Computed values

## FeB-type LaSi [Pnma], (001) surface, 11.9 Å thin film
PBE+D3 results
E_vac − E_F: 3.1 eV

## CdZrN2 [R-3m], (10-10) surface, 5.7 Å film
PBE results
E_vac − E_F: 3.7 eV